Calculated properties

Q: What does DFT-r2SCAN give for SrP2 (P2_1/m)?
A: The absorption cross section per unit volume of a small sphere in water from 400 to 700 nm is 10 μm²/μm³ and the absorption cross section per unit volume of a small sphere in water from 700 to 1350 nm is 7.6 μm²/μm³.

Task: estimate the r2SCAN+rVV10 result for Cs3K(TeO3)2 (P-3m1).
Answer: minimum tellurium–oxygen bond distance d_min 1.86 angstrom, minimum potassium–oxygen bond distance d_min 2.70 angstrom and minimum cesium–oxygen bond distance d_min 3.07 angstrom

Task: estimate the DFT-r2SCAN result for Hf2MnPd9 (P4/mmm).
Answer: mean Bader atomic volume of hafnium 12.3 Å³, mean Bader atomic volume of manganese 11.4 Å³ and mean Bader atomic volume of palladium 16.7 Å³

Task: estimate the DFT-r2SCAN result for TbNiZn (P-62m).
Answer: color coordinate L* 79, a* 2, b* (CIELAB color) -2 and CIELAB chroma 3

Task: estimate the DFT-r2SCAN result for Eu(SO4)(OH) (P2_1/c).
Answer: average Bader charge of Eu 2.24 e, average Bader charge of H 0.60 e, average Bader charge of S 4.12 e and average Bader charge of O -1.39 e

Task: estimate the r2SCAN+rVV10 result for C2H6O6S2Zn (Cc).
Answer: B/G ratio 1.86, longitudinal sound velocity 3.58 km s⁻¹, transverse sound velocity 2.00 km s⁻¹, mean sound velocity v_m 2.23 km s⁻¹, characteristic Debye temperature Θ 307 K and minimum lattice thermal conductivity 0.90 W/(m K)

Task: estimate the r2SCAN+U result for Ca2CrTaO6 (P2_1/m).
Answer: E_form -3.18 eV atom⁻¹

Q: What does DFT-r2SCAN give for Hf3ZrO (Cm)?
A: The volume is 18.6 A^3/atom.

Q: What does r2SCAN+rVV10 give for C6H4BrClO (P2_1/c)?
A: The electron effective mass along b is 3.0 m₀, the electron effective mass along [101] is 4.1 m₀ and the effective electron mass at 17° to the [10−1] direction is 6.5 m₀.

Task: estimate the DFT-r2SCAN result for Y3Fe2Ge4 (C2/m).
Answer: DOS at E_F 0.45 per eV per atom

Task: estimate the r2SCAN+rVV10 result for PtC6N4H12Cl2 (P-1).
Answer: EFG V_zz (Cl) 22.1 ×10²¹ V/m², asymmetry parameter of the electric field gradient at Cl 0.13, magnitude of e²qQ/h at the Cl site 43.7 MHz and highest pure quadrupole resonance frequency of chlorine 21.9 MHz

Q: What does DFT-r2SCAN give for tilasite (CaMg(AsO4)F)?
A: The minimum arsenic–oxygen bond distance d_min is 1.69 angstrom, the minimum magnesium–fluorine bond distance d_min is 1.91 angstrom and the minimum calcium–fluorine bond distance d_min is 2.24 angstrom.